Relaxed structures from a DFT study of the N vacancy at the perfect basal screw dislocation in GaN (P63mc)

They can include metastable forms and reference structures, such as a clean host or a free molecule. Learned potentials proposed many of the starting structures, and made any amorphous part.

The defect in the dipole's cell (Ga288N287, charge +1), relaxed in r2SCAN:
575
Lattice="16.6421 -15.5336 1.5917 16.5744 15.5336 -1.592 0 0 12.7345" pbc="T T T"
N 23.273 7.464 -0.734
Ga 10.365 8.082 -0.617
N 12.206 7.451 -0.467
Ga 21.427 8.101 -0.53
N 21.437 10.046 -0.505
Ga 12.206 10.668 -0.484
N 21.449 4.873 -0.402
Ga 12.221 5.499 -0.407
N 17.741 7.453 -0.406
Ga 15.899 8.088 -0.394
N 15.9 10.039 -0.402
Ga 17.738 10.678 -0.4
N 15.912 4.861 -0.299
Ga 17.745 5.503 -0.309
N 17.732 12.628 -0.329
Ga 15.893 13.262 -0.304
N 12.205 2.264 -0.169
N 23.09 2.148 -0.138
N 17.744 2.272 -0.078
Ga 15.903 2.912 -0.114
Ga 21.38 2.925 -0.131
N 15.93 -0.318 0.162
Ga 12.239 0.32 0.192
Ga 17.759 0.322 0.156
N 3.859 2.271 0.203
N 26.119 2.26 0.188
Ga 29.757 2.91 0.159
Ga 15.927 -2.268 0.316
N 21.429 -0.348 0.28
N 12.246 -2.91 0.392
N 17.766 -2.906 0.353
N 10.427 -0.32 0.38
Ga 23.237 0.322 0.441
Ga 10.412 -2.262 0.528
Ga 21.447 -2.287 0.462
Ga 24.461 3.092 0.516
N 10.409 -5.477 0.633
Ga 7.61 2.903 0.564
N 7.614 4.852 0.616
Ga 26.119 5.559 0.562
Ga 23.308 -4.851 0.684
N 23.298 -2.886 0.68
Ga 24.209 8.096 0.846
Ga 6.7 -4.842 0.92
N 24.277 4.927 0.874
N 27.008 -5.496 0.952
N 6.69 -2.892 0.954
Ga 9.444 5.488 0.973
N 9.43 7.442 0.96
Ga 27.007 -2.27 1.06
N 20.505 7.454 1.08
Ga 13.135 8.086 1.13
N 13.135 10.037 1.112
Ga 20.504 10.679 1.105
N 28.84 -2.913 1.2
Ga 4.853 -2.271 1.166
N 26.996 -0.314 1.197
N 13.15 4.86 1.209
Ga 20.504 5.508 1.192
N 14.976 7.452 1.197
Ga 18.662 8.092 1.177
N 18.665 10.041 1.182
Ga 14.974 10.673 1.191
Ga 6.643 0.35 1.312
N 9.392 2.25 1.252
N 18.676 4.862 1.29
Ga 14.984 5.501 1.276
N 14.967 12.623 1.272
Ga 18.657 13.264 1.27
N 4.836 -0.321 1.383
N 32.529 -0.322 1.442
Ga 28.829 0.311 1.389
Ga 13.136 2.912 1.413
Ga 1.145 0.324 1.47
N 14.969 2.269 1.485
N 20.497 2.263 1.523
Ga 18.656 2.913 1.505
N 15.006 -13.269 1.703
Ga 18.68 -12.616 1.742
Ga 14.998 0.321 1.733
N 28.8 2.259 1.734
N 13.173 -0.321 1.799
N 18.684 -0.323 1.781
Ga 20.508 0.319 1.822
Ga 4.794 2.923 1.836
N 18.697 -10.666 1.904
Ga 15.024 -10.032 1.902
N 15.006 -2.909 1.921
Ga 18.684 -2.274 1.941
Ga 26.986 2.914 1.872
N 13.185 -10.676 1.952
Ga 20.535 -10.025 1.999
N 15.009 -8.083 1.984
Ga 13.175 -7.44 2.044
Ga 18.693 -7.445 2.012
N 18.693 -5.494 2.013
Ga 15.009 -4.857 1.996
Ga 13.169 -2.268 1.96
Ga 9.443 0.322 1.963
N 6.588 2.24 2.024
N 20.533 -8.075 2.104
N 13.17 -5.495 2.067
Ga 20.533 -4.867 2.096
N 20.523 -2.913 2.057
N 26.998 4.85 2.12
N 9.484 -8.051 2.193
Ga 9.474 -4.848 2.243
N 9.462 -2.902 2.16
N 24.222 -0.257 2.171
Ga 6.663 5.486 2.198
Ga 24.235 -7.453 2.315
N 24.239 -5.494 2.295
Ga 24.229 -2.259 2.285
N 7.636 -5.49 2.488
Ga 26.075 -4.857 2.529
Ga 7.639 -2.253 2.537
Ga 23.272 5.484 2.523
N 23.274 7.431 2.451
N 26.055 -2.895 2.616
N 10.39 4.851 2.605
Ga 10.366 8.079 2.564
N 12.207 7.45 2.715
Ga 21.434 8.088 2.654
N 21.438 10.037 2.678
Ga 12.207 10.669 2.698
N 3.921 -2.905 2.758
Ga 29.772 -2.275 2.815
N 7.685 -0.312 2.752
Ga 26.026 0.33 2.794
Ga 10.378 2.908 2.842
N 21.448 4.852 2.777
Ga 12.221 5.499 2.776
N 17.74 7.453 2.776
Ga 15.898 8.089 2.788
N 15.9 10.039 2.781
Ga 17.739 10.676 2.783
N 15.908 4.862 2.883
Ga 17.741 5.506 2.872
N 17.732 12.626 2.853
Ga 15.894 13.262 2.877
N 2.075 -0.32 3.036
N 29.766 -0.323 2.966
Ga 3.9 0.336 3.023
Ga 31.599 0.317 3.048
N 12.204 2.264 3.014
N 17.713 2.267 3.095
Ga 15.885 2.913 3.065
Ga 21.45 2.895 3.073
N 17.755 -13.264 3.311
Ga 15.927 -12.623 3.312
N 15.921 -0.322 3.345
Ga 17.747 0.321 3.34
Ga 29.736 2.909 3.338
Ga 12.238 0.319 3.375
N 3.859 2.271 3.386
N 25.875 2.255 3.399
N 15.938 -10.674 3.481
Ga 17.775 -10.03 3.502
N 17.762 -2.91 3.537
Ga 15.923 -2.271 3.5
N 21.44 -0.333 3.483
N 21.464 -10.66 3.592
Ga 12.265 -10.031 3.57
N 12.241 -8.084 3.638
N 17.769 -8.081 3.595
Ga 15.932 -7.445 3.578
N 15.93 -5.496 3.589
Ga 17.768 -4.86 3.596
N 12.244 -2.915 3.576
N 10.427 -0.322 3.563
Ga 21.464 -7.45 3.713
N 21.466 -5.494 3.705
Ga 12.245 -4.859 3.665
Ga 10.411 -2.264 3.712
Ga 21.44 -2.303 3.656
Ga 7.611 2.902 3.748
Ga 10.406 -7.438 3.791
N 10.404 -5.493 3.823
Ga 23.259 0.181 3.752
N 7.614 4.852 3.8
Ga 26.028 5.468 3.752
N 23.302 -8.093 3.885
Ga 23.304 -4.862 3.867
N 23.291 -2.896 3.867
Ga 23.972 2.803 3.963
Ga 24.201 8.083 4.029
N 27.01 -5.499 4.129
Ga 6.7 -4.846 4.104
N 6.689 -2.895 4.138
N 24.195 4.776 4.082
N 9.432 7.442 4.144
Ga 27.009 -2.267 4.245
Ga 9.445 5.487 4.157
N 20.504 7.446 4.261
Ga 13.135 8.085 4.313
N 13.136 10.035 4.294
Ga 20.505 10.675 4.288
N 28.841 -2.913 4.381
Ga 4.853 -2.272 4.35
N 27.006 -0.31 4.377
N 9.393 2.249 4.436
N 13.149 4.859 4.392
Ga 20.5 5.499 4.376
N 14.976 7.452 4.381
Ga 18.662 8.089 4.359
N 18.666 10.039 4.365
Ga 14.975 10.672 4.374
Ga 6.643 0.35 4.495
N 18.667 4.865 4.47
Ga 14.983 5.502 4.46
N 14.97 12.623 4.453
Ga 18.658 13.263 4.453
N 4.836 -0.323 4.566
N 32.531 -0.321 4.62
Ga 28.832 0.317 4.568
Ga 13.133 2.912 4.598
Ga 1.146 0.323 4.651
N 14.965 2.269 4.671
N 20.439 2.255 4.654
Ga 18.628 2.916 4.663
N 14.991 -13.268 4.883
Ga 18.681 -12.616 4.924
Ga 14.994 0.321 4.918
N 28.76 2.266 4.897
N 13.17 -0.323 4.983
N 18.67 -0.328 4.961
Ga 20.485 0.325 5.019
Ga 4.795 2.923 5.019
Ga 26.915 2.909 5.015
N 13.179 -10.679 5.136
N 18.698 -10.666 5.088
Ga 15.017 -10.033 5.085
N 15.004 -2.911 5.105
Ga 13.167 -2.27 5.144
Ga 18.679 -2.278 5.126
Ga 9.443 0.321 5.146
Ga 20.535 -10.026 5.183
N 15.006 -8.084 5.167
Ga 13.17 -7.446 5.226
Ga 18.692 -7.446 5.196
N 13.169 -5.5 5.25
N 18.692 -5.496 5.197
Ga 15.007 -4.86 5.18
N 20.518 -2.917 5.244
N 6.589 2.24 5.208
N 20.532 -8.078 5.288
Ga 20.531 -4.87 5.284
N 9.461 -2.904 5.344
N 26.979 4.845 5.301
N 9.456 -8.109 5.38
Ga 9.47 -4.85 5.426
N 24.285 -0.372 5.356
Ga 6.664 5.484 5.382
Ga 24.236 -7.456 5.499
N 24.241 -5.496 5.479
Ga 24.249 -2.316 5.489
N 23.273 7.421 5.639
N 7.633 -5.5 5.671
Ga 26.085 -4.874 5.715
Ga 7.638 -2.254 5.72
Ga 23.262 5.466 5.697
N 26.08 -2.921 5.803
N 10.39 4.85 5.789
Ga 10.367 8.075 5.751
Ga 21.433 8.082 5.837
N 3.921 -2.908 5.941
N 7.684 -0.313 5.936
N 12.209 7.449 5.9
N 21.438 10.033 5.862
Ga 12.212 10.663 5.883
Ga 29.776 -2.275 5.995
Ga 26.06 0.302 5.994
N 23.136 2.156 5.973
Ga 10.378 2.907 6.027
N 21.433 4.854 5.967
Ga 12.222 5.498 5.961
N 17.74 7.453 5.96
Ga 15.898 8.088 5.972
N 15.9 10.039 5.964
Ga 17.739 10.676 5.966
N 17.733 12.626 6.037
N 29.775 -0.321 6.141
N 15.907 4.862 6.067
Ga 17.74 5.505 6.057
Ga 15.895 13.261 6.06
N 2.075 -0.32 6.218
Ga 3.9 0.336 6.206
Ga 31.606 0.318 6.226
N 12.204 2.264 6.199
Ga 15.886 2.913 6.249
Ga 21.38 2.901 6.2
N 17.715 2.269 6.277
N 17.755 -13.264 6.491
Ga 15.927 -12.622 6.487
N 15.919 -0.322 6.529
Ga 17.744 0.322 6.525
Ga 29.736 2.911 6.494
N 21.436 -0.341 6.648
Ga 12.237 0.319 6.559
N 26.023 2.24 6.637
N 3.86 2.27 6.569
N 15.938 -10.674 6.661
Ga 12.244 -10.036 6.743
Ga 17.775 -10.03 6.684
N 17.761 -2.91 6.723
Ga 15.922 -2.271 6.684
N 10.426 -0.322 6.747
N 21.464 -10.66 6.776
N 12.234 -8.087 6.819
N 17.769 -8.081 6.779
Ga 15.931 -7.445 6.76
N 15.929 -5.496 6.773
Ga 12.242 -4.862 6.846
Ga 17.768 -4.86 6.781
N 12.242 -2.917 6.759
Ga 21.451 -2.289 6.838
Ga 23.242 0.324 6.803
Ga 21.463 -7.452 6.897
N 21.465 -5.499 6.889
Ga 10.41 -2.264 6.895
Ga 7.61 2.902 6.932
Ga 26.065 5.512 6.936
Ga 10.397 -7.449 6.956
N 10.401 -5.5 7
N 7.614 4.851 6.985
N 23.302 -8.094 7.069
Ga 23.304 -4.871 7.058
N 23.29 -2.916 7.057
Ga 24.275 2.933 7.206
Ga 24.204 8.09 7.207
N 27.014 -5.505 7.319
Ga 6.699 -4.848 7.286
N 6.689 -2.896 7.321
N 24.233 4.857 7.286
Ga 9.445 5.486 7.342
N 9.433 7.439 7.329
Ga 27.023 -2.285 7.432
N 20.504 7.452 7.447
Ga 4.853 -2.272 7.533
Ga 13.136 8.083 7.498
Ga 18.661 8.091 7.543
N 13.138 10.033 7.481
N 18.665 10.04 7.549
Ga 20.504 10.676 7.47
N 28.855 -2.92 7.565
N 27.04 -0.333 7.564
N 9.393 2.25 7.621
N 13.15 4.859 7.577
Ga 14.984 5.501 7.645
Ga 20.499 5.505 7.558
N 14.977 7.451 7.565
Ga 14.977 10.671 7.558
N 14.975 12.621 7.639
Ga 18.657 13.264 7.637
Ga 6.643 0.349 7.679
N 18.667 4.865 7.656
N 4.836 -0.323 7.75
N 32.533 -0.321 7.802
Ga 1.148 0.324 7.834
Ga 28.859 0.308 7.752
N 20.456 2.265 7.833
Ga 13.135 2.912 7.783
Ga 18.636 2.915 7.847
N 14.968 2.27 7.857
N 14.993 -13.266 8.055
Ga 18.681 -12.616 8.105
N 18.678 -0.323 8.142
Ga 14.995 0.321 8.102
N 28.843 2.257 8.087
N 13.171 -0.322 8.166
Ga 20.5 0.327 8.188
Ga 4.793 2.923 8.203
Ga 27.045 2.921 8.193
N 13.176 -10.676 8.307
N 18.698 -10.666 8.269
Ga 15.016 -10.033 8.262
N 15.005 -8.083 8.349
N 15.004 -2.91 8.289
Ga 13.167 -2.269 8.326
Ga 18.684 -2.274 8.308
Ga 9.444 0.322 8.33
Ga 20.535 -10.027 8.366
Ga 13.169 -7.443 8.403
Ga 18.694 -7.444 8.379
N 13.168 -5.497 8.431
N 18.694 -5.494 8.38
Ga 15.007 -4.858 8.362
N 20.523 -2.911 8.426
N 6.588 2.239 8.392
N 20.532 -8.079 8.473
Ga 20.534 -4.864 8.466
N 9.462 -2.903 8.526
N 24.287 -0.324 8.486
N 27.012 4.861 8.479
N 9.468 -8.08 8.567
Ga 9.472 -4.85 8.604
Ga 6.663 5.484 8.567
Ga 24.237 -7.458 8.685
N 24.243 -5.502 8.666
Ga 24.245 -2.273 8.652
N 23.273 7.453 8.825
N 7.634 -5.495 8.853
Ga 26.081 -4.869 8.898
Ga 7.639 -2.254 8.902
Ga 23.261 5.516 8.879
Ga 10.367 8.078 8.935
N 26.073 -2.915 8.985
N 10.391 4.85 8.974
Ga 21.428 8.095 9.021
N 21.437 10.043 9.046
N 3.92 -2.906 9.124
N 7.685 -0.313 9.119
Ga 26.068 0.299 9.148
N 23.162 2.189 9.149
Ga 12.222 5.498 9.145
N 12.208 7.449 9.084
N 17.74 7.454 9.145
N 15.9 10.038 9.149
Ga 12.21 10.664 9.067
Ga 29.781 -2.28 9.182
Ga 10.38 2.907 9.212
N 21.444 4.872 9.151
Ga 17.742 5.505 9.241
Ga 15.899 8.088 9.156
Ga 17.739 10.677 9.15
N 17.733 12.627 9.222
Ga 15.894 13.261 9.247
N 29.785 -0.328 9.332
N 15.909 4.862 9.252
N 2.073 -0.32 9.403
Ga 3.899 0.337 9.39
Ga 31.615 0.316 9.413
N 12.207 2.264 9.385
Ga 15.893 2.913 9.434
Ga 21.398 2.92 9.379
N 17.724 2.271 9.464
N 17.757 -13.264 9.671
Ga 15.93 -12.622 9.664
N 15.924 -0.32 9.712
Ga 12.239 0.32 9.743
Ga 17.751 0.323 9.707
Ga 29.78 2.914 9.687
N 15.938 -10.672 9.84
N 21.451 -0.324 9.826
N 3.858 2.271 9.753
N 26.099 2.257 9.781
Ga 12.272 -10.022 9.925
Ga 17.775 -10.029 9.866
Ga 15.932 -7.443 9.941
N 12.245 -2.911 9.943
N 17.763 -2.907 9.905
Ga 15.925 -2.269 9.867
N 10.427 -0.32 9.93
N 21.463 -10.66 9.96
N 12.245 -8.076 10.004
N 17.769 -8.08 9.961
N 15.93 -5.494 9.955
Ga 12.248 -4.855 10.028
Ga 17.769 -4.858 9.963
Ga 21.457 -2.277 10.015
Ga 23.262 0.344 9.958
Ga 10.411 -7.426 10.137
Ga 21.465 -7.449 10.08
N 21.469 -5.496 10.07
Ga 10.412 -2.262 10.077
Ga 7.61 2.902 10.116
Ga 26.105 5.549 10.113
N 10.406 -5.484 10.183
Ga 23.307 -4.857 10.235
N 23.297 -2.899 10.23
Ga 24.401 3.028 10.196
N 7.614 4.852 10.168
N 23.302 -8.095 10.254
Ga 24.211 8.108 10.391
N 27.012 -5.502 10.503
Ga 6.699 -4.843 10.468
N 6.689 -2.892 10.504
N 24.263 4.9 10.454
Ga 9.445 5.488 10.525
N 9.431 7.442 10.512
Ga 27.019 -2.279 10.611
N 20.503 7.457 10.632
N 28.851 -2.918 10.749
Ga 4.852 -2.271 10.716
N 27.033 -0.323 10.739
Ga 20.5 5.51 10.743
N 14.977 7.451 10.749
Ga 13.135 8.085 10.683
Ga 18.66 8.093 10.728
N 13.136 10.035 10.666
N 18.665 10.042 10.733
Ga 14.975 10.672 10.743
Ga 20.503 10.681 10.654
N 9.392 2.249 10.804
N 13.151 4.859 10.762
N 18.672 4.865 10.84
Ga 14.985 5.501 10.83
N 14.969 12.623 10.824
Ga 18.657 13.265 10.821
N 4.835 -0.321 10.934
Ga 28.858 0.308 10.934
Ga 6.642 0.35 10.862
N 32.531 -0.322 10.994
Ga 1.147 0.324 11.021
N 14.975 2.271 11.043
N 20.479 2.273 11.026
Ga 13.139 2.912 10.968
Ga 18.652 2.914 11.032
N 15.021 -13.269 11.244
Ga 18.678 -12.616 11.29
N 18.685 -0.32 11.324
Ga 14.999 0.322 11.286
N 28.866 2.257 11.267
Ga 15.028 -10.029 11.447
N 13.175 -0.319 11.35
Ga 20.512 0.329 11.37
Ga 4.793 2.923 11.386
Ga 27.085 2.935 11.372
N 13.192 -10.673 11.492
N 18.696 -10.666 11.453
Ga 20.534 -10.025 11.55
N 15.012 -8.081 11.533
Ga 15.011 -4.856 11.546
N 15.007 -2.907 11.473
Ga 13.17 -2.266 11.51
Ga 18.688 -2.272 11.489
Ga 9.444 0.322 11.514
Ga 13.178 -7.436 11.588
Ga 18.693 -7.444 11.562
N 13.172 -5.492 11.615
N 18.694 -5.494 11.563
Ga 20.534 -4.864 11.644
N 20.525 -2.913 11.601
N 6.587 2.24 11.575
N 9.479 -8.056 11.747
N 20.532 -8.076 11.656
N 9.463 -2.896 11.709
N 24.271 -0.303 11.681
N 27.026 4.872 11.658
Ga 6.663 5.486 11.749
N 24.24 -5.494 11.847
Ga 9.475 -4.841 11.789
Ga 24.241 -2.258 11.827
Ga 24.235 -7.453 11.867
N 7.638 -5.482 12.037
Ga 26.078 -4.861 12.08
Ga 7.638 -2.252 12.087
Ga 23.258 5.534 12.059
N 26.068 -2.905 12.166
N 10.39 4.851 12.156
N 3.921 -2.903 12.308
N 7.685 -0.311 12.303
Ga 26.055 0.308 12.321
Ga 29.774 -2.278 12.368
Ga 10.379 2.908 12.394
N 29.77 -0.325 12.523
N 2.074 -0.319 12.588
Ga 3.9 0.337 12.575
Ga 31.603 0.316 12.602
N 17.759 -13.264 12.861
Ga 15.932 -12.623 12.86
N 15.939 -10.673 13.03
N 21.463 -10.659 13.143
Ga 12.288 -10.017 13.111
Ga 17.776 -10.029 13.052
N 17.77 -8.08 13.146
Ga 15.933 -7.443 13.128
N 15.931 -5.494 13.14
Ga 17.77 -4.858 13.146
N 12.251 -8.073 13.187
Ga 12.251 -4.852 13.214
Ga 10.42 -7.415 13.325
Ga 21.465 -7.446 13.263
N 21.469 -5.49 13.254
N 23.301 -8.092 13.436
